Calculated properties

C2HfNb in #166 / DFT-PBE / formation energy: -0.83 eV per atom
SeTeZn2 in #156 / DFT-PBE (remark: doubtful: it includes the strain energy of another functional's geometry) / formation energy: -0.51 eV per atom
AlCuTi2 in #123 / MACE-MPA-0 (machine-learned potential) / formation energy: -0.23 eV per atom
MgO2Zn in #156 / DFT-PBE / formation energy: -2.02 eV per atom
InN4ScY2 in #10 / DFT-r2SCAN (remark: doubtful: it includes the strain energy of another functional's geometry) / formation energy: -1.51 eV per atom
KLaO6Sn2 in #123 / DFT-PBEsol / formation energy: -2.24 eV per atom
TiMoN2 in P-3m1 / DFT (LDA) / formation energy: -1.65 eV per atom
MoTa in #129 / LAK / formation energy: -0.13 eV per atom
AgIn3 in Immm / MACE-MPA-0 (machine-learned potential) (remark: doubtful: it relaxed to a cell whose proportions differ from the given one's by over 8%) / formation energy: 0.03 eV per atom
HgMg3S3Se in #156 / WC / formation energy: -1.12 eV per atom
Hf5N5O2 in #12 / DFT-r2SCAN (remark: doubtful: it includes the strain energy of another functional's geometry) / formation energy: -2.43 eV per atom
BInN2 in #8 / rev-vdW-DF2 / formation energy: -0.13 eV per atom